First-principles data

When tetragonal Ga2S2Te (I4_1md, No. 109) is calculated with HSE06 hybrid DFT (remark: doubtful: two programs disagree under PBEsol), the mean NN distance is 2.349 Å.
When cubic Cr6CoRh (Pm-3, No. 200) (1/1 superlattice) is calculated with r2SCAN meta-GGA (remark: doubtful), the mean NN distance is 2.212 Å and the average distance d_avg from Co to the 12 nearest atoms is 2.500 Å.